Computed values

2H-AlN, nitrogen vacancy, spin-polarized, total moment 1 μB at charge state 0 and 0 μB at charge state -1 by HSE06 (remark: the spin is unsure; such barriers missed their lab check, and real ones can be far lower) => classical electron capture barrier at charge 0 from the configuration coordinate diagram 0.00 eV, E<sub>b</sub> (Marcus), electron capture, q = 0 0.00 eV
amorphous Ga-Zn-O with Ga:Zn = 1:2, O vacancy holding one H (charge 0; with one electron trapped on metals) by HSE06 on r²SCAN geometries (remark: not checked against measurements; a learned potential made the glass; such forms are almost never the stable ones; some sites may ionize in a larger cell) => standard deviation of the full EPR spectrum due to In, Ga and H hyperfine coupling, averaged over 10 sites 70.1 mT, lowest root-mean-square width of the overall ESR hyperfine envelope from In, Ga and H nuclei among 10 sites 1.6 mT, total In, Ga and H hyperfine broadening of the ESR signal (1σ), highest of 10 sites 128.4 mT, standard deviation (1σ) across 10 sites of the overall rms ESR linewidth from In, Ga and H hyperfine coupling 43.6 mT
gas-phase reaction HMe-amd → CH3NC(CH3)NH + CH3, HMe-amd: N,N'-dimethylacetamidine by ωB97M(2)//PBE0-D3(BJ) (remark: not checked against measurements) => ΔH<sub>rxn</sub> at 298 K 336.1 kJ/mol
cluster of 4 Ru atoms on W(110), most favorable adsorption geometry found, cluster unreacted with the surface by PBEsol (remark: the same calculation in r2SCAN+rVV10 missed its lab check) => E<sub>b</sub>/n relative to isolated adatoms (positive = attractive) 0.09 eV, energy to remove one atom from the cluster as an isolated adatom 0.19 eV, E<sub>f</sub>/atom, referenced to the bulk metal 0.15 eV, average energy per atom needed to remove all atoms of the cluster from the surface to vacuum as free atoms 7.62 eV, dissociation energy into adsorbed 2-atom and 2-atom clusters 0.47 eV
gas-phase ion-pair formation e⁻ + CF3CH=CHF → CF3CCHF⁺ (rearranged) + H⁻ + e⁻, parent molecule: (E)-1,3,3,3-tetrafluoropropene by B2GP-PLYP-D3(BJ)//ωB97X-D3(BJ) (remark: not checked against measurements) => minimum energy thermochemically required for the reaction at 0 K 12.14 eV
cubic Mo in #229, decohesion between adjacent (111) planes, fracture between adjacent planes of atoms initially 0.91 Å apart by r2SCAN => unrelaxed separation energy at an opening displacement of 1.05 Å 3.541 J/m2, unrelaxed separation energy at an opening displacement of 1.4 Å 4.648 J/m2, unrelaxed separation energy at an opening displacement of 1.9 Å 5.687 J/m2, unrelaxed separation energy at an opening displacement of 2.6 Å 6.491 J/m2, unrelaxed separation energy at an opening displacement of 3.6 Å 7.002 J/m2, unrelaxed cleavage energy at full separation 7.246 J/m2
amorphous InGaZnO4 of low density (5.24 g/cm³), O atom (bonded to 1 In, 1 Ga and 1 Zn; 2.73 Å from the defect) at interstitial H (charge -1; as a hydroxyl; nearest metals Ga at 2.5 Å, In at 2.6 Å, Zn at 2.8 Å, In at 3.0 Å and In at 3.1 Å) by HSE06 on r²SCAN geometries (remark: such values missed their lab check; a learned potential made the glass; metals trap two of the electrons, and in HSE06 such forms are almost never as stable as charge +1) => ¹⁷O QCC (C_Q) 6.14 MHz
beta-Si<sub>3</sub>N<sub>4</sub>, antimony incorporated on the silicon sublattice, charge -1, atom: N with 2 Si at 1.71 Å and 1 Sb at 2.06 Å, 1.9 Å from the defect by HSE06 ΔSCF on r²SCAN geometries (remark: such values missed their lab check) => N 1s core-level shift relative to the same site in the perfect crystal -1.09 eV, ΔE<sub>B</sub>(N 1s) relative to the perfect-crystal N site average -0.99 eV
clean α-Al<sub>2</sub>O<sub>3</sub>(0001), surface O atom (bonded to 2 Al, and to Si of the adsorbate; 0.4 Å above the adsorbate-free surface's top heavy atom) beside reacted SiMe3F (split into C2H6FSi (on Al and O) and CH3 (on Al)), adsorbed at an areal density of 0.73/nm² by r²SCAN ΔSCF on r²SCAN+rVV10 geometries (remark: its lab check passed, but had no case like this; other products may be lower) => O 1s XPS peak position on a binding-energy scale zeroed at the adsorbate-free surface's vacuum level and calibrated with one measured line 536.88 eV, binding energy offset of the oxygen 1s photoemission peak from the substrate's own peak 1.54 eV, initial-state contribution to the O 1s core-level shift relative to the substrate peak 1.47 eV, final-state relaxation term in BE(O 1s) − BE(substrate O 1s) 0.07 eV
F-precovered Ir(111) (7.8 × 10¹⁴ F cm⁻²): H<sub>2</sub>* → 2 H*, simulation cell of 1.03 nm² in the surface plane by harmonic transition-state theory on rev-vdW-DF2 (remark: this method missed its lab check on clean surfaces' barriers; an adsorbed state may be short-lived) => log10 of the forward rate constant in s⁻¹ at 200 °C 13.0, log10 of the forward rate constant in s⁻¹ at 300 °C 13.1, log10 of the forward rate constant in s⁻¹ at 400 °C 13.1
Ne–Tc pair (neutral atoms, isolated), sign convention: + for a positive Tc end, state: lowest found by scalar-relativistic r²SCAN => dipole moment at R = 0.2 Å 1.32 D, dipole moment at R = 0.25 Å 0.07 D, dipole moment at R = 0.3 Å -0.42 D, dipole moment at R = 0.35 Å -0.14 D, dipole moment at R = 0.4 Å 0.07 D, dipole moment at R = 0.45 Å -0.23 D
gaseous tetramethoxozirconium (Zr(OMe)4), Zr atom (bonded to 4 O), isolated molecule by r²SCAN ΔSCF on r²SCAN+rVV10 geometries (remark: its lab check passed, but lacked some of these elements; its calibration, in a metal, may not carry over; less sure for a transition metal in a compound) => Zr 3d5/2 CEBE (vs. vacuum, calibrated to one measured line) 186.91 eV